| crystal | space group | case | experiment | functional | remark | calculated band gap [eV] |
|---|---|---|---|---|---|---|
| Na₄SeS₃ | P3m1, trigonal | - | - | HSE06 | - | 2.06 |
| In2P2S2Te5Se | P1 | +1% uniaxial strain along [010], other dimensions held | - | HSE06 | - | 1.46 |
| Mg₂GeSiN₄ | I4̄, tetragonal | - | - | evGW0@r²SCAN | - | 4.99 |
| Sn₂GePb₅ | Cmm2, orthorhombic | (001) in-plane biaxial strain of +3%, no out-of-plane cell relaxation | - | HSE06 | - | 0.00 |
| Ca₂PtAuN | P4/mmm, tetragonal | at the lattice parameters of Ca₂NiAuN | - | HSE06 | - | 0.00 |
| chalcopyrite ZnSnP₂ | - | - | band gap = 1.66 eV (chalcopyrite, at Γ) | DD-r²SCANH+SOC | - | 1.70 |
| Sr₂Pd₃In | R3̄m, rhombohedral | at the lattice parameters of Ca₂Pd₃In | - | HSEsol | - | 0.00 |
| Co₂Sn₃ | P3̄m1, trigonal | - | - | HSE06 | - | 0.00 |
| LaSeCl | F4̄3m, cubic | - | - | HSE06 | - | 4.14 |
| SiSn | Imm2, orthorhombic | -4.5% uniaxial deformation along [001], cell otherwise fixed | - | LDA | - | 0.00 |
| MgTiRhAl | F4̄3m, cubic | - | - | LDA (VWN) | - | 0.71 |
| YPt₂Al | R3̄m, rhombohedral | - | - | PBEsol | - | 0.00 |
| Ti₆NbMoGe₄ | C2/m, monoclinic | - | - | HSE06 | - | 0.00 |
| CsInS₂ | R3̄m, rhombohedral | - | - | DD-r²SCANH | - | 3.36 |
| CaTi2Ir2 | I4/mmm | - | - | PBEsol+DMFT | - | 0.00 |
| half-Heusler HfIrAs | F-43m | - | - | PBE0 | doubtful: the run may have ended in a false, metastable or unconverged electronic or spin state | 0.00 |
| Ca₃Cd | Pm3̄m, cubic | - | - | HSE06 | - | 0.00 |
| Mg₃Y₃IrSi₂ | P6̄2m, hexagonal | - | - | HSE12s | - | 0.00 |
| HfZrS₄ | P2/m, monoclinic | -3% uniaxial deformation along [010], cell otherwise fixed | - | CAM-B3LYP | - | 4.09 |
| 15R-ZnS | - | under uniaxial strain of +1.2% in the [112̄0] direction | unstrained ZnS (phase not stated): band gap = 3.68 eV (300 K) | HSE06 | - | 3.39 |
| Nb₂Mo₂SSe₇ | P3m1, trigonal | - | - | r²SCAN+SOC | - | 0.00 |
| Ni₅Al | Cmmm, orthorhombic | under uniaxial strain of -4.5% in the [001] direction | - | MS-B86bl | - | 0.00 |
| Mg2WCu3 | P4/mmm | on the lattice of Mg2WRh3 | - | HSE06 | - | 0.00 |
| Zn₃InAlSe₅S | R3, rhombohedral | - | - | HSE06 | - | 2.40 |
| SrPtH₂ | R3̄m, rhombohedral | at the lattice parameters of BaPtH₂ | - | HSE06 | - | 2.20 |
| TiMoReS6 | Cm | at 1.5 GPa | - | r²SCAN+rVV10 | - | 0.00 |
| ZrTi₂SSe₅ | Cm, monoclinic | - | - | HSE06 | doubtful | 0.39 |
| TaNbCN | Pmma, orthorhombic | - | - | HSE06 | - | 0.00 |
| CrNi | P4/mmm, tetragonal | - | - | SOGGA11 | - | 0.00 |
| Ir5Cu | P4/mmm | - | - | PBEsol | - | 0.00 |
| SbNTe | P2₁/c, monoclinic | ε_biax = +3% in the (001) plane | - | LDA | - | 0.73 |
| Na₂LaO₆I | R3̄, rhombohedral | ε_biax = -1% in the (112̄0) plane | - | DD-PBE0 | - | 5.80 |